Simulation summary

Crystal, Space group, Method, Bulk modulus [GPa]
tetragonal ZnSrAs2, No. 139, DFT (r2SCAN), 55